Calculated properties

Compound & Symmetry & System & Functional & Remark & Defect formation energy [eV] \\
\hline
Ti₈CN₄ & R3̄m, #166 & neutral argon at an interstitial site (Arᵢ), 26-atom cell, from the pure elements & r2SCAN+D3(BJ) & - & 7.7 \\
MgPd₅Ga₂ & I4/mmm, #139 & neutral magnesium antisite on the gallium site (Mg_Ga), 32-atom cell, from the pure elements & DFT (PBEsol) & - & 0.0 \\
InGaAl₂P₄ & I4̄, #82 & neutral indium interstitial (Inᵢ), 32-atom cell, from the pure elements & r2SCAN+D3(BJ) & - & 5.2 \\
Zr₇C₂N₅ & P1̄, #2 & neutral hydrogen at an interstitial site (Hᵢ), 28-atom cell, from the pure elements & r2SCAN+SOC & doubtful: it includes the strain energy of another functional's geometry & 1.4 \\
LiLuPdGe & F4̄3m, #216 & neutral missing germanium atom (v_Ge), 32-atom cell, from the pure elements & MACE-MPA-0+D3(BJ) (machine-learned potential) & - & 3.9 \\
Cd₂HgSe₂Te & Cm, #8 & neutral mercury antisite on the cadmium site (Hg_Cd) (next to 2 Se and 2 Te), 36-atom cell, from the pure elements & SevenNet-0 (machine-learned potential) & - & 0.7 \\
Y₂RhPt₅ & Pbam, #55 & neutral missing platinum atom (v_Pt) (site 1 of 3), 32-atom cell, from the pure elements & MACE-MPA-0 (machine-learned potential) & - & 1.6 \\
Ti₁₂AgZn₃ & P4/mmm, #123 & neutral missing zinc atom (v_Zn) (site 2 of 2), 32-atom cell, from the pure elements & r2SCAN+SOC & doubtful: it includes the strain energy of another functional's geometry & 3.5 \\
Ca3Zn & Cmcm & neutral Ca vacancy (6-fold site), 24-atom cell, Ca-rich & r2SCAN+D3(BJ) & - & 1.6 \\
Ta₂VC₂Si & I4mm, #107 & neutral silicon antisite on the tantalum site (Si_Ta) (5-fold site), 30-atom cell, from the pure elements & r2SCAN meta-GGA & - & 3.7 \\
La₈As₅S₃ & R3̄m, #166 & neutral lanthanum interstitial (Laᵢ), 32-atom cell, from the pure elements & HSE06 hybrid DFT & doubtful: it includes the strain energy of another functional's geometry & 4.2 \\
TiV₂Sn & P4₂/mmc, #131 & neutral tin antisite on the titanium site (Sn_Ti), 32-atom cell, from the pure elements & r2SCAN+D3(BJ)+SOC & - & 1.1 \\
Ca₂Cu₂AsSb & P6̄m2, #187 & neutral arsenic interstitial (Asᵢ), 24-atom cell, from the pure elements & DFT (PBEsol) & - & 1.4 \\
V14WMo & Cmmm & neutral W-on-V antisite (site 2 of 6), 32-atom cell, from the pure elements & r2SCAN meta-GGA & - & -0.1 \\
Hf₈C₅N₃ & R3̄m, #166 & neutral missing nitrogen atom (v_N), 32-atom cell, from the pure elements & PET-OMAD-S (machine-learned potential) & - & 4.0 \\
Cr₃WMo₂C₆ & P3m1, #156 & neutral missing molybdenum atom (v_Mo) (site 1 of 2), 48-atom cell, from the pure elements & DFT (PBEsol) & - & 5.9 \\
double perovskite Cs₂NaSbCl₆ & - & neutral missing cesium atom (v_Cs), 30-atom cell, from the pure elements & DFT (PBEsol) & - & 4.5 \\
Al₄P₂AsSb & Amm2, #38 & neutral missing phosphorus atom (v_P), 48-atom cell, from the pure elements & PET-OMat-S (machine-learned potential) & - & 3.4 \\
Hf₃Zr₃C₂N₄ & P3m1, #156 & neutral missing zirconium atom (v_Zr) (site 1 of 3), 36-atom cell, from the pure elements & DFT (PBEsol) & - & 5.8 \\
SrCa₈Pd₆ & R3̄, #148 & neutral strontium interstitial (Srᵢ), 30-atom cell, from the pure elements & r2SCAN meta-GGA & - & 0.5 \\
Y₂MnSnO₆ & R3, #146 & neutral missing oxygen atom (v_O) (site 2 of 2), 40-atom cell, from the pure elements & optB88-vdW & doubtful: it includes the strain energy of another functional's geometry & 5.1 \\
In₃GaSe₄ & R3m, #160 & neutral missing gallium atom (v_Ga), 32-atom cell, from the pure elements & MACE-MPA-0+D3(BJ) (machine-learned potential) & - & 1.9 \\
Hf3NbAl8 & R3m & neutral Hf vacancy (next to 12 Al and 4 Hf), 48-atom cell, from the pure elements & r2SCAN+SOC & doubtful: it includes the strain energy of another functional's geometry & 3.1 \\
MgY₃Cu₈ & Cm, #8 & neutral missing copper atom (v_Cu) (site 1 of 4), 36-atom cell, from the pure elements & r2SCAN+D3(BJ)-ATM & doubtful: it includes the strain energy of another functional's geometry & 1.3 \\
La₂PbI₂ & R3̄m, #166 & neutral missing lanthanum atom (v_La), 35-atom cell, from the pure elements & r2SCAN+rVV10 & doubtful: it includes the strain energy of another functional's geometry & 4.5 \\
Zr₂In & P6₃/mmc, #194 & neutral hydrogen at an interstitial site (Hᵢ), 36-atom cell, Zr-rich & DFT (PBEsol) & - & -0.5 \\
La₂Pd₄GaAl₃ & C222, #21 & neutral missing aluminum atom (v_Al) (4-fold site), 30-atom cell, from the pure elements & PET-MAD-S 1.6 (machine-learned potential) & doubtful: it relaxed to a cell whose proportions differ from the given one's by over 8% & 1.8 \\
MoPt2Ge3 & Pmc21 & neutral Ge vacancy (next to 2 Ge, 2 Mo and 4 Pt), 24-atom cell, from the pure elements & r2SCAN meta-GGA & - & 2.5 \\
YPd2Zn4 & P42/mnm & neutral Zn vacancy, 28-atom cell, from the pure elements & HSE06 hybrid DFT & doubtful: it includes the strain energy of another functional's geometry & 1.2 \\
Mg₂AlBiO₆ & R3, #146 & neutral missing bismuth atom (v_Bi), 40-atom cell, from the pure elements & HSE06 hybrid DFT & doubtful: it includes the strain energy of another functional's geometry & 9.4 \\
ZrNbCGe & P3̄m1, #164 & neutral germanium antisite on the niobium site (Ge_Nb), 32-atom cell, from the pure elements & PET-MAD-S 1.6 (machine-learned potential) & - & 4.3 \\
silica & Cmc2₁, #36 & neutral missing oxygen atom (v_O) (site 1 of 5), 24-atom cell, O-rich & LAK & doubtful: it includes the strain energy of another functional's geometry & 5.4 \\